| Crystal | Space group | Functional | Volume [Å^3/atom] |
|---|---|---|---|
| CuVOSe | Pmm2 | DFT-PBEsol | 14.4 |